- Sc3AuIn2 in P4/mmm, substitutional zinc impurity at the indium site (ZnIn), site fraction 1/8: PET-OMat-S (machine-learned potential) energy of substitution 0.22 eV
- Nb2W6Mo3 in C2/m: HSE N(E) within ~0.4 eV of E_F 0.374 states/eV per atom
- TaV3Fe4P4 in Pm: optB86b-vdW N(E) within ~0.4 eV of E_F 0.725 states/eV per atom
- Mg2Pb3S5 in C2/m, neutral lead vacancy (VPb) (site 2 of 2), 40-atom supercell, referenced to the pure elements: LAK (remark: doubtful: it includes the strain energy of another functional's geometry) energy of formation 2.16 eV